DFT results

HSE06 hybrid DFT predicts that beta-MgMoO4 (space group C2/m) has an energy of formation of -2.32 eV/atom. In the lab, it shows a formation enthalpy of -329.9 kcal/mol (298 K).
r2SCAN meta-GGA gives Sc4ThGeN3 (space group Cmcm) an energy of formation of -1.66 eV/atom.
GGA-PBEsol predicts that RbKHf6Ti9C12O6 (space group P312) has an energy of formation of -1.53 eV/atom.
r2SCAN+rVV10 predicts that RbPb2BiSe4 (space group R3m) has an energy of formation of -0.79 eV/atom.